Calculated properties

Formula & Space group & Case & Functional & Remark & Result \\
\hline
TeSe$_2$ & - & neutral $\mathrm{V_{Se}}$ defect in a sheet, 36-atom cell & SG4 & doubtful: the cells may differ in a second way, such as a distortion that only some of them made, so their differences needn't come from the stated change & EA 4.47 eV \\
rubidium calcium chloride & P4/mbm, no. 127 & (1 0 0) surface, 3.7 Å film & HSE & - & specific surface energy 0.26 J/m^2 \\
Zr$_3$NbAl$_2$C$_2$ & P3m1, no. 156 & neutral $\mathrm{Nb_{Zr}}$ defect (site 1 of 3), 32-atom cell, from the pure elements & HSE & doubtful: it includes the strain energy of another functional's geometry & defect formation enthalpy ΔH$_f$ 0.38 eV \\
ordered Hf$_{0.5}$Zr$_{0.5}$SnS$_4$ & P2/m, no. 10 & neutral $\mathrm{V_{Sn}}$ defect (site 2 of 2), 24-atom cell & rVV10 & doubtful & net spin magnetization integrated over the cell 0.227 Bohr magnetons; largest local magnetic moment (spin contribution) 0.040 Bohr magnetons \\
P2WO8 & P-3m1 & - & r²SCAN+rVV10 & doubtful & reciprocal of the direction-averaged inverse hole effective mass 5.981 m_0 \\
CsCaSbCl$_6$ & P312, no. 149 & neutral $\mathrm{V_{Cl}}$ defect, 27-atom cell, from the pure elements & HSE & - & defect formation enthalpy ΔH$_f$ 2.74 eV \\
Sc$_3$BC$_3$ & P4/mmm, no. 123 & (1 1 0) surface, 4.7 Å film & PET-OMat-S (machine-learned potential) & - & specific surface energy 1.09 J/m^2 \\
Mg$_2$Sc$_3$Ag$_3$ & P-1, no. 2 & neutral $\mathrm{Ag_{Mg}}$ defect, 32-atom cell & r²SCAN & - & electronic density of states near the Fermi level (within about 0.4 eV) 0.745 states/eV per atom \\
BaCoF6 & R-3m & (11-20) surface, 3.6 Å film & HSE & - & calculated band gap 3.05 eV \\
ordered Si$_{0.5}$Ge$_{0.25}$Sn$_{0.25}$ & Fmm2, no. 42 & (1 0 0) surface, 12.1 Å film, hydrogen-capped & optB86b-vdW & - & E$_{vac}$ − E$_{VBM}$ 4.59 eV \\
CoCu$_2$Al & C2/m, no. 12 & (0 1 0) surface, 5.4 Å film & PET-OMat-S (machine-learned potential) & - & specific surface energy 1.92 J/m^2 \\
orthorhombic lanthanum titanium trioxide & Pnma, no. 62 & $\mathrm{Cd_{La}}$ defect, 25% Cd & r²SCAN-L & - & electronic density of states near the Fermi level (within about 0.4 eV) 0.466 states/eV per atom \\
ScIn$_3$S$_6$ & P2$_1$/m, no. 11 & neutral $\mathrm{V_{S}}$ defect (site 1 of 6), 40-atom cell, from the pure elements & HSE & doubtful: it includes the strain energy of another functional's geometry & defect formation enthalpy ΔH$_f$ 1.76 eV \\
lead zirconate & Imma, no. 74 & $\mathrm{Ga_{Pb}}$ defect, 1 in 8 & BEEF-vdW & doubtful: it includes the strain energy of another functional's geometry & substitutional energy 1.79 eV \\
Ca2IrGaO6 & C2/m & - & HSE & - & electronic density of states near the Fermi level (within about 0.4 eV) 0.013 states/eV per atom; largest local magnetic moment (spin contribution) 1.037 Bohr magnetons \\
HfTiMoCu & P4mm, no. 99 & - & GGA-PBEsol & - & formation enthalpy -0.13 eV atom⁻¹ \\
Rb3As2 & C2/c & (110) surface, 6.3 Å film & r²SCAN & - & specific surface energy 0.17 J/m^2 \\
ferberite (FeWO4) & P2/c & (001) surface, 7.4 Å film & r²SCAN+rVV10 & - & EA 5.30 eV \\
Ni$_5$Ge & - & thin film exposing the (100) face, about 11 Å thick, with Pt for the outermost Ni & LDA & - & magnetic moment 0.01 μB/atom \\
Rh$_6$BSn$_4$ & P6$_3$/mmc, no. 194 & - & r²SCAN-L & - & electronic density of states near the Fermi level (within about 0.4 eV) 0.284 states/eV per atom \\
LiYB$_4$H$_{16}$ & P-42m, no. 111 & - & HSE06+D3(BJ) & - & calculated widest band gap in the vicinity of the Fermi level 6.924 eV; calculated energy separation between the highest filled and lowest empty states 6.924 eV \\
ordered LaNiGe$_{0.5}$Si$_{0.5}$ & P-6m2, no. 187 & (11-20) surface, 6.1 Å film & HISS & - & electronic density of states near the Fermi level (within about 0.2 eV) 0.677 states/eV per atom \\
Cu4InSb & F-43m & neutral Sb-on-Cu antisite, 24-atom cell & HSE & - & calculated energy separation between the highest filled and lowest empty states 0.000 eV \\
Na$_2$AcBiSe$_4$ & P2/m, no. 10 & neutral $\mathrm{Na_{Bi}}$ defect, 32-atom cell & HSE & - & calculated widest band gap in the vicinity of the Fermi level 2.231 eV; calculated energy separation between the highest filled and lowest empty states 0.000 eV; largest local magnetic moment (spin contribution) 0.001 Bohr magnetons \\